Calculated properties

4H-SiC (P63mc), I on C's site, 4H polytype, hexagonal (h) C site, charge +3, no free-carrier scattering, 1e20 defects/cm³, averaged over directions
functional: r2SCAN + T-matrix and Boltzmann transport
remark: this method missed its lab check on dopants that give free carriers
κL (300 K, defect mass perturbation only): 153 W/(m·K)